When the (Hᵢ + Sc_{Hf}) complex in monoclinic HfO₂ (charge -1, spin 1/2, about C1 symmetry, nucleus: Hf with 7 O at 2.04 to 2.24 Å, 3.38 Å from the atom with the most spin) is calculated with DD-PBE0 on HSE06 geometries (remark: this charge is never the stable one), the site spin magnetisation (Voronoi-cell integration) is 0.023 electrons.
We ran DD-PBE0 on HSE06 geometries on the (Ti_{Si} + Mg_{Si}) complex in 4H-SiC (4H polytype, charge -1, spin 1/2, on the quasi-cubic site of Si and the quasi-cubic site of Si, about C1 symmetry, nucleus: Ti with 4 C at 1.92 to 2.03 Å, part of the defect, 4.97 Å from the atom with the most spin) and found that its site spin magnetisation (Voronoi-cell integration) is 0.039 electrons.
When the (Se_{Si} + Pt_{Si}) complex in diamond cubic Si (Fd3̄m, no. 227) (charge +1, spin 1/2, about C1 symmetry, nucleus: Si with 4 Si at 2.35 to 2.36 Å, 5.97 Å from the atom with the most spin) is calculated with PBEsol on HSE06 geometries (remark: sensitive to the k-mesh), the site spin magnetisation (Voronoi-cell integration) is 0.015 electrons.
When the (V_{O} + Ga_{Zr}) complex in baddeleyite (ZrO₂) (charge -2, spin 1/2, on the O site with 3 Zr at a mean 2.09 Å, about C1 symmetry, nucleus: Zr with 7 O at 2.05 to 2.28 Å, 3.38 Å from the atom with the most spin) is calculated with PBEsol on HSE06 geometries, the site spin magnetisation (Voronoi-cell integration) is 0.060 electrons.